Computed values

- InS3Y (Cmc21, No. 36), neutral sulfur monovacancy (V_{S}): HSE06+D3 ΔM_tot per vacancy 0.00 μB
- barium disilicate (Cmce, No. 64): HSE06 computed energy gap 5.90 eV
- GeTe3Zr (C2/m, No. 12), (001) surface, slab: large: the study of adsorption in HSE06 (starting from r2SCAN+rVV10's structures) E_ads of CO (HSE06) 0.01 eV
- sulvanite-type Cu3NbTe4 (P-43m, No. 215), (100) surface: the study of adsorption in HSE06 (starting from r2SCAN's structures) hybrid-DFT (HSE06) adsorption energy for *H 0.92 eV